amorphous Ga-Zn oxide (Ga:Zn = 5:1), Ga atom (bonded to 4 O; 2.87 Å from the defect) at an O vacancy holding two H (charge +2; as one H on metal and a hydroxyl; the missing O was bonded to 2 Ga and 1 Zn; nearest metals Ga at 1.8 Å, Ga at 2.1 Å, Zn at 2.5 Å, Ga at 2.9 Å and Ga at 3.1 Å) by HSE06 on r²SCAN geometries (remark: such values missed their lab check; a learned potential made the glass) -> C_Q(⁷¹Ga) 13.3 MHz
a-InGaO (In:Ga = 1:5), Ga atom (bonded to 4 O at 1.80 to 1.86 Å), defect-free, quenched sample 4 by DFT-r2SCAN (remark: such values missed their lab check; a learned potential made the glass) -> C_Q(⁷¹Ga) -20.1 MHz, asymmetry parameter of the nuclear quadrupole interaction 0.38
amorphous InGaZnO4 (cooled at 3 K/ps), Ga atom (bonded to 4 O; 3.19 Å from the defect) at an O vacancy holding one H (charge -1; as H on metal; the missing O was bonded to 1 In, 1 Ga and 1 Zn; nearest metals Ga at 1.6 Å, In at 1.9 Å, Zn at 1.9 Å, Ga at 3.2 Å and In at 3.5 Å) by LAK on r²SCAN geometries (remark: such values missed their lab check; a learned potential made the glass; metals trap two of the electrons, and in HSE06 such forms are almost never as stable as charge +1; includes a lasting rearrangement of the glass) -> C_Q(⁷¹Ga) 16.0 MHz
amorphous In-Ga-Zn-O (In:Ga:Zn = 3:2:1), Ga atom (bonded to 4 O at 1.82 to 1.87 Å), defect-free, quenched sample 7 by DFT-r2SCAN (remark: such values missed their lab check; a learned potential made the glass; the sign means little, as η is near 1) -> C_Q(⁷¹Ga) 11.4 MHz, asymmetry parameter of the nuclear quadrupole interaction 0.92
amorphous Ga2O3, Ga atom (bonded to 6 O; 3.70 Å from the defect) at interstitial H (charge -1; as H on metal; nearest metals Ga at 1.6 Å, Ga at 2.8 Å, Ga at 2.9 Å, Ga at 3.0 Å and Ga at 3.2 Å) by HSE06 on r²SCAN geometries (remark: such values missed their lab check; a learned potential made the glass; usually not the lowest form at this charge) -> C_Q(⁷¹Ga) -20.0 MHz
a-GaZnO (Ga:Zn = 2:1), Ga atom (bonded to 5 O; 4.00 Å from the defect) at an O vacancy holding one H (charge +1; as H on metal; the missing O was bonded to 3 Ga; nearest metals Ga at 1.6 Å, Ga at 2.7 Å, Ga at 3.2 Å, Ga at 3.4 Å and Zn at 3.4 Å) by DFT-r2SCAN (remark: such values missed their lab check; a learned potential made the glass; the sign means little, as η is near 1) -> C_Q(⁷¹Ga) -4.9 MHz, asymmetry parameter of the nuclear quadrupole interaction 0.97
amorphous In-Ga-Zn-O (In:Ga:Zn = 1:4:1), Ga atom (bonded to 4 O; 3.88 Å from the defect) at an O vacancy (charge 0; the missing O was bonded to 1 In, 1 Ga and 2 Zn; nearest metals Zn at 1.7 Å, In at 1.7 Å, Zn at 1.8 Å, Ga at 2.4 Å and Ga at 3.6 Å) by LAK on r²SCAN geometries (remark: such values missed their lab check; a learned potential made the glass) -> C_Q(⁷¹Ga) -3.7 MHz
a-InGaO (In:Ga = 1:2), Ga atom (bonded to 5 O at 1.83 to 2.32 Å), defect-free, quenched sample 6 by DFT-r2SCAN (remark: such values missed their lab check; a learned potential made the glass) -> C_Q(⁷¹Ga) 26.5 MHz, asymmetry parameter of the nuclear quadrupole interaction 0.54
a-GaZnO (Ga:Zn = 1:1), Ga atom (bonded to 4 O at 1.81 to 1.93 Å), defect-free, quenched sample 3 by DFT-r2SCAN (remark: such values missed their lab check; a learned potential made the glass) -> C_Q(⁷¹Ga) -13.8 MHz, asymmetry parameter of the nuclear quadrupole interaction 0.85
amorphous In-Ga oxide (In:Ga = 1:1), Ga atom (bonded to 5 O at 1.86 to 2.25 Å), defect-free, quenched sample 6 by DFT-r2SCAN (remark: such values missed their lab check; a learned potential made the glass) -> C_Q(⁷¹Ga) -15.7 MHz, asymmetry parameter of the nuclear quadrupole interaction 0.35
amorphous In-Ga-Zn-O (In:Ga:Zn = 4:1:1), Ga atom (bonded to 5 O; 3.26 Å from the defect) at an O vacancy holding one H (charge +1; as H on metal; the missing O was bonded to 3 In and 1 Zn; nearest metals In at 2.2 Å, In at 2.3 Å, Zn at 2.5 Å, In at 2.6 Å and Ga at 3.3 Å) by LAK on r²SCAN geometries (remark: such values missed their lab check; a learned potential made the glass; the sign means little, as η is near 1) -> C_Q(⁷¹Ga) -16.1 MHz
amorphous In-Ga-Zn-O (In:Ga:Zn = 2:3:1), Ga atom (bonded to 5 O; 3.78 Å from the defect) at an O vacancy (charge 0; the missing O was bonded to 1 In and 2 Ga; nearest metals Ga at 1.6 Å, Ga at 1.6 Å, In at 2.3 Å, Ga at 3.5 Å and Ga at 3.8 Å) by LAK on r²SCAN geometries (remark: such values missed their lab check; a learned potential made the glass) -> C_Q(⁷¹Ga) 17.6 MHz